- NbVMo6 [P4/mmm], substitutional titanium on the niobium site (Ti_Nb), 1 in 4: BEEF-vdW density of states within about 0.4 eV of the Fermi energy 0.593 states/eV per atom
- TiPd2 [I4/mmm], substitutional niobium on the palladium site (NbPd), 1 in 18: GGA-PBEsol density of states within about 0.4 eV of the Fermi energy 0.749 states/eV per atom